DFT results

Q: What does PBEsol give for the band of the umbrella of GeH3 bonded to Si (one mode per cell) at the reacting site after the step GeH4(g) → GeH3* + H* (at the two atoms of one dimer (bare Si and bare Sn)) on clean Si(001)-2×1 (2.4 nm² cell) (remark: the product may have lower forms)?
A: The harmonic frequency ω is 724 cm-1.

Q: What does PBEsol give for the band of the C-C stretch of CH2 bonded to two C (mixed with the bend of CH bonded to two C and Ru; one mode per cell) at the reacting site after the step Ru(chd)(CO)3 → Ru(chd)(CO)2* + CO (chd = 1,3-cyclohexadiene) on SiO2(101) (α-cristobalite, 4.9 single silanols/nm²) (1.6 nm² per periodic cell) (remark: such values missed their lab check in r2SCAN+rVV10; the product may have lower forms)?
A: The harmonic frequency ω is 848 cm-1.

Task: estimate the r2SCAN+rVV10 result for the band of the C-H stretch of CH3 bonded to Si (the higher in wavenumber of 2 such; one mode per cell) at the reacting site after the step SiMe3(NMe2) → SiMe3* + NMe2* on pristine (0001) face of beta-Si3N4 (1.5 nm² per periodic cell) (remark: such values missed their lab check in r2SCAN+rVV10; the product may have lower forms).
Answer: harmonic frequency ω 3121 cm-1, band position with Morse anharmonic correction 2994 cm-1 and harmonic frequency of the deuterated isotopologue (D replacing H) 2296 cm-1

Q: What does PBEsol give for the band of the twist of NH2 bonded to two Hf (mixed with the wag of NH2 bonded to two Hf; 2 modes per cell) at the reacting site before the step N-H* + MoO2Cl2 → N-MoO2Cl* + HCl on m-HfO2(001), aminated, with bridging NH2 and bridging OH densities of 3.8 and 3.8 per nm² respectively (1.1 nm² per periodic cell) (remark: such values missed their lab check in r2SCAN+rVV10)?
A: The intensity-weighted mean harmonic frequency is 669 cm-1.